{"compound": "TaW3N4(11-20) surface", "space_group": "No. 187", "system": "7.2-Å-thick slab", "method": "r²SCAN+SOC", "electron work function [eV]": 4.6}
{"compound": "TiNiSnS3", "space_group": "No. 11", "system": "freestanding sheet, thickness of 2 layers", "method": "r²SCAN", "electron work function [eV]": 4.0}
{"compound": "TaPdNiTe3", "system": "neutral V_Te (next to 3 Pd and 1 Ta) in a sheet, simulation box of 36 atoms", "method": "GGA-PBEsol", "remark": "doubtful", "electron work function [eV]": 4.5}
{"compound": "L10 CoNi(110) surface", "system": "6.9-Å-thick slab", "method": "WC", "electron work function [eV]": 4.6}